First-principles data

According to r2SCAN+rVV10, perovskite SrZrO3 with 1 Zr replaced by Ge in a supercell of 8 formula units (space group P-1, zero stress) (remark: not checked against measurements) has a maximum O displacement from the ideal position of 0.52 angstrom. According to r2SCAN+rVV10, perovskite BaZrO3 with 2 Zr replaced by Sn in a supercell of 8 formula units (single SQS, zero stress, space group P4/mmm) (remark: not checked against measurements; its symmetry isn't settled) has a maximum O displacement from the ideal position of 0.02 angstrom.